According to DFT (r2SCAN), monoclinic ThCaK₂O₄ [P2/m] has a hole mass along an axis tilted 14° from [10−1] of 1.1 m0, a m*_h,b of 4.7 m0 and a hole mass along an axis tilted 10° from [101] of 7.9 m0.
According to DFT (r2SCAN), monoclinic RuK₂Cl₄F₂ [C2/m] has a m*_h,b of 1.6 m0.
According to DFT (r2SCAN), monoclinic NpErSr₂N₄ [P2/m] has a m*_h,b of 0.70 m0 and a hole effective mass along the c axis of 9.8 m0.
At the DFT (r2SCAN) level, monoclinic NpLaBa₂O₆ [P2₁/c] shows a hole effective mass at 19° from the a* axis of 9.3 m0 and a m*_h,b of 10 m0.
According to DFT (r2SCAN), monoclinic CuP₂TeO₈ [P2₁/m] has a m*_h,b of 1.7 m0, a m_h* (9° from c*) of 11 m0 and a hole effective mass at 9° from the a axis of 21 m0.
At the DFT (r2SCAN) level, orthorhombic Cu₂MgP₄ [Fddd] shows a m*_h,b of 0.42 m0, a hole effective mass along the c axis of 0.56 m0 and a m_h* (∥ a) of 0.69 m0.
At the DFT (r2SCAN) level, CsScMo2O8 [P-3m1] shows an ab-plane hole mass of 3.3 m0 and a hole effective mass along the c axis of 7.7 m0.
At the r2SCAN+rVV10 level, rhombohedral C₂₁H₂₁ClSn [R3] shows an ab-plane hole mass of 3.8 m0 and a hole effective mass along the c axis of 20 m0.
At the DFT (r2SCAN) level, Na2Se2O7 [P-1] shows a hole mass along an axis tilted 17° from [10−1] of 5.7 m0, a hole mass along an axis tilted 2° from [111] of 9.8 m0 and a hole mass along an axis tilted 9° from [1−10] of 23 m0.
At the r2SCAN+rVV10 level, trigonal K₂RbBr₃ [P-3m1] shows an ab-plane hole mass of 3.1 m0 and a hole effective mass along the c axis of 3.6 m0.
At the r2SCAN+U level, K2NiCl3F [Immm] shows a m*_h,b of 1.4 m0, a hole effective mass along the c axis of 2.2 m0 and a m_h* (∥ a) of 11 m0.
According to DFT (r2SCAN), orthorhombic VBa₂N₃ [Cmce] has a m_h* (∥ a) of 1.5 m0, a hole effective mass along the c axis of 2.1 m0 and a m*_h,b of 2.2 m0.
According to r2SCAN+U+rVV10, rhombohedral CoTl₃Na₃Br₈ [R-3m] has an ab-plane hole mass of 2.1 m0 and a hole effective mass along the c axis of 0.35 m0.
According to r2SCAN+U, tetragonal MoZrCeO₆ [P4₂nm] has an ab-plane hole mass of 4.8 m0 and a hole effective mass along the c axis of 5.6 m0.
At the r2SCAN+rVV10 level, Bi5Nb3O15 [Pnc2] shows a m*_h,b of 4.1 m0 and a hole effective mass along the c axis of 5.2 m0.
According to r2SCAN+U+rVV10, rhombohedral Mn₃PbBr₈ [R-3m] has an ab-plane hole mass of 1.6 m0 and a hole effective mass along the c axis of 10 m0.
According to DFT (r2SCAN), CaMg6ZnO8 [P4/mmm] has an ab-plane hole mass of 0.94 m0 and a hole effective mass along the c axis of 2.2 m0.
According to DFT (r2SCAN), monoclinic MgCuF₅ [P2₁/c] has a hole effective mass at 5° from the a axis of 17 m0 and a m*_h,b of 26 m0.
At the DFT (r2SCAN) level, orthorhombic W₂UK₂O₁₀ [Pnma] shows a hole effective mass along the c axis of 2.7 m0 and a m*_h,b of 3.9 m0.
At the DFT (r2SCAN) level, monoclinic NbSrF₇ [P2₁/m] shows a m*_h,b of 3.0 m0, a hole effective mass at 29° from the a axis of 9.2 m0 and a m_h* (29° from c*) of 12 m0.
At the DFT (r2SCAN) level, tetragonal CdPbCs₂O₄ [I-4] shows an ab-plane hole mass of 3.3 m0 and a hole effective mass along the c axis of 1.5 m0.
According to r2SCAN+U, GaNbVO6 [P42nm] has an ab-plane hole mass of 10 m0.
At the r2SCAN+rVV10 level, K3AgSn3Se8 [P4/nbm] shows an ab-plane hole mass of 2.1 m0 and a hole effective mass along the c axis of 15 m0.
According to r2SCAN+rVV10, monoclinic Na₂OHF [P2₁/m] has a m*_h,b of 1.1 m0 and a hole mass along an axis tilted 2° from [101] of 18 m0.